Formula  Symmetry  Case  Functional  Remark  Result  experimental value
orthorhombic Cs2Li2ZrSe4  C222  -  SevenNet-0+D3(BJ) (machine-learned potential)  -  heat of formation -1.31 eV per atom  -
trigonal Hf2Sn3S4Se6  P3m1  +1.5% biaxial strain in the (0001) plane  r2SCAN+D3(BJ)  -  cell parameter a 3.791 angstrom; c 30.20 angstrom; density ρ 5.811 g cm⁻³; average distance from each atom to its closest neighbor 2.646 angstrom; d_min(Hf–first shell) 2.573 angstrom; distance from hafnium to the furthest atom in its first coordination sphere 2.673 angstrom  -
tetragonal Y3AgO  P4/mbm  -  HSE06 hybrid DFT  doubtful: it includes the strain energy of another functional's geometry  heat of formation -1.30 eV per atom  -
orthorhombic ordered NbMo0.5W0.5S4  Pmm2  -  r2SCAN-L  -  density of states within about 0.4 eV of the Fermi energy 0.498 states/eV per atom  -
carbon tetrabromide phase II  -  at 8 GPa  vdW-DF2  -  effective mass of electrons 1.54 m_e  -
monoclinic BaZn2  C2/c  -  HSE06 hybrid DFT  doubtful: it includes the strain energy of another functional's geometry  heat of formation -0.16 eV per atom  -
orthorhombic ordered CrSeCl0.5I0.5  Pmm2  +3% biaxial strain in the (001) plane  PBEsol+DMFT  -  maximum PM-phase persistent d-shell moment 3.305 Bohr magnetons; highest instantaneous on-site magnetic moment of the d electrons 3.502 Bohr magnetons  -
hexagonal LaNi  P6_3/mmc  -  MACE-MPA-0 (machine-learned potential)  -  heat of formation -0.30 eV per atom  LaNi (Cmcm): formation enthalpy -49.6 kJ/mol (298 K, high temperature calorimetry)
tetragonal LaPdPtGe2  I-4m2  -  DFT (PBEsol)  -  cell volume per atom 19.1 Å3/atom  -
K3ScF6  I4/m  -  r2SCAN meta-GGA  -  cell volume per atom 17.2 Å3/atom  -
orthorhombic NaCd2InS4  Fmm2  -  DFT (PBEsol)  -  cell parameter a 8.516 angstrom; lattice parameter b 8.516 angstrom; c 11.22 angstrom; density ρ 4.008 g cm⁻³; average distance from each atom to its closest neighbor 2.506 angstrom  -
tetragonal Cs2KHfOF5  I4mm  -  MS2  doubtful: it includes the strain energy of another functional's geometry  heat of formation -3.08 eV per atom  -
PbMgSe2  P4/mmm  P-1 order with 67% unlike pairs  PET-OMat-S (machine-learned potential)  -  VRH shear modulus G 29.65 GPa; Young's modulus E in the Hill approximation 75.14 GPa; Γ-point frequency of the computational cell's topmost phonon branch 206.0 cm⁻¹; energy difference ΔE with respect to the C2/m ordered configuration 70.15 meV atom⁻¹; ν_VRH 0.267; longitudinal sound velocity vl (polycrystalline) 3.885 km/s  -
rhombohedral BiBr3 (bismuth bromide)  R-3  -  DFT-LDA  -  calculated lowest direct bandgap 2.541 eV  -
WTiTa2O8  Cm  -  DFT (PBEsol)  -  cell volume per atom 12.6 Å3/atom  -
spinel nickel germanate  -  -  LDA+U  -  net magnetic moment μ 0.57 Bohr magnetons per atom  -
triclinic ordered MgHf0.5Ti0.5N2  P1  -  PET-OMAD-S (machine-learned potential)  -  VRH shear modulus G 141.9 GPa; Young's modulus E in the Hill approximation 339.4 GPa; Γ-point frequency of the computational cell's topmost phonon branch 703.1 cm⁻¹; ν_VRH 0.196; longitudinal sound velocity vl (polycrystalline) 7.546 km/s; polycrystalline transverse sound velocity 4.642 km/s  -
trigonal VIr4Si5  P3m1  -  PBEsol+DMFT  -  maximum PM-phase persistent d-shell moment 0.219 Bohr magnetons; highest instantaneous on-site magnetic moment of the d electrons 1.779 Bohr magnetons; quasi-particle mass in units of the bare band mass 1.095  -
Sc2SbSe  R-3m  -  MACE-MPA-0 (machine-learned potential)  -  cell volume per atom 23.0 Å3/atom  -
tetragonal HfVO4  I-4m2  -  DFT (PBEsol)  -  heat of formation -2.93 eV per atom  -
monoclinic ordered Sc2Te0.75Se2.25  C2  +4.5% biaxial strain in the (010) plane, other dimensions held  DFT (PBEsol)  -  E_strained − E_unstrained 31.31 meV atom⁻¹; mean in-plane stress σ∥ (positive = tensile) 4.271 GPa  -
tetragonal Ru3ZnSi2  P4/mmm  at 9 GPa  SOGGA11  -  cell volume per atom 12.6 Å3/atom  -
monoclinic C6H4N2O4  P2_1/c  at 1.5 GPa  r2SCAN+D3(BJ)  doubtful  directionally averaged hole effective mass (harmonic mean) 3.332 m_e  -
monoclinic Pd4AuCuSn4  Pm  -  DFT-LDA  -  density of states within about 0.2 eV of the Fermi energy 0.361 states/eV per atom  -